Computed values

## amorphous InGaZnO4 (a-InGaZnO4), O atom (bonded to 2 In and 2 Zn; 3.61 Å from the defect) at interstitial H (charge -1; as a hydroxyl; nearest metals In at 2.6 Å, Zn at 2.6 Å, Ga at 2.7 Å, Ga at 2.8 Å and In at 3.0 Å)
r²SCAN results
remark: not checked against measurements; a learned potential made the glass; metals trap two of the electrons, and in HSE06 such forms are almost never as stable as charge +1; includes a lasting rearrangement of the glass; without the cell's charged background, about 0.2 eV higher per unit of positive charge; with the core hole its sign may differ
initial-state O 1s binding-energy shift (relative to its element's mean in the defect-free film): -0.51 eV
initial-state O 1s binding-energy shift (relative to the same atom without the defect): 0.01 eV